At the r²SCAN level, Ti$_3$Ni$_3$GeSi$_2$ (P$\bar{6}$2m) shows a formation energy of -0.77 eV/atom. At the r²SCAN level, Cl substituting for N in Zr4AlN2 (Cmcm) (1 in 8) shows a density of states within about 0.4 eV of the Fermi level of 0.431 states/eV per atom. At the MACE-MPA-0 (machine-learned potential) level, neutral V$_\text{Ti}$ in SrCaTi$_2$O$_6$ (I$\bar{4}$2m) (40-atom supercell, referenced to the pure elements) shows a formation energy of 14.17 eV. At the HSE level, TiTa$_2$AlC$_2$ (P6$_3$/mmc) shows a density of states within about 0.4 eV of the Fermi level of 0.232 states/eV per atom. According to DFT-LDA, Te$_\text{I}$ in Zr$_2$IBr$_5$ (Amm2) (on 1 of 4 sublattice sites) (remark: doubtful: it includes the strain energy of another functional's geometry) has a substitution energy of 0.60 eV. According to r²SCAN, LiFeTi$_2$O$_6$ (R3) (remark: not the ground state) has a bulk modulus of 163 GPa. At the GGA-PBEsol level, VFeCo4B8 (C2/m) shows a net magnetic moment of 0.15 μB/atom. According to r²SCAN, ScAgGe (10$\bar{1}$0) (P$\bar{6}$2m) (t$_{film}$ = 13.8 Å) has a surface energy of 1.43 J/m2. At the r²SCAN level, La6RhCo2 (P-31m) shows a lattice constant a of 7.114 Å and a lattice constant c of 6.688 Å. According to B1WC, neutral V$_\text{Ga}$ (site 1 of 6) in InGa$_6$AlN$_8$ (P3m1) (calculated in a cell of 48 atoms) (remark: doubtful: the moment doesn't fit the electron count, so bands are partly filled on this k-mesh) has a net spin moment of the cell of 2 μB and a largest spin moment on one atom of 0.562 μB. According to GGA-PBEsol, SrCrNiP$_2$ (100) (I$\bar{4}$m2) (t$_{film}$ = 7.6 Å) (remark: doubtful) has a computed band gap of 0.00 eV. According to HSE, Se$_\text{S}$ (site 3 of 4) in RbSbS$_2$ (P$\bar{1}$) (on 1 of 16 sublattice sites) has a lattice constant a of 6.674 Å, a lattice constant b of 6.664 Å, a lattice constant c of 12.23 Å, a mean distance from the doped site to its nearest neighbour of 2.537 Å and a change in volume per atom of 0.954 %.